compound	symmetry	case	method	remark	result
VSe2	-	isolated sheet	DFT (r2SCAN)	-	vacuum work function 5.34 eV
TiSSe	-	isolated sheet	HSEsol	-	theoretical band-gap energy 1.20 eV
trigonal HfSSe	#164	-	PBE+D3(BJ)	doubtful	atomic volume 22.9 A^3/atom
InTe	-	sheet, +2% biaxial strain in its plane	hybrid DFT (HSE06)	-	E_vac − E_VBM 5.74 eV